Calculated properties

We ran HSE06 on r2SCAN+rVV10 geometries on polar orthorhombic (Pca21) Hf0.25Zr0.75O2 with Gd on 12.5% of the cation sites and compensating vacancies on 3.12% of the O sites (zero stress, single Zr21Hf7Gd4O62 SQS, homogeneous polarization switching via the tetragonal phase) (remark: not checked against measurements; the polar phase is strongly distorted; a more distorted form of the stress-free polar phase is lower; the tetragonal structure is distorted; the reversed state isn't stable) and found that its barrier height to the tetragonal (t) phase is 5.9 meV per formula unit.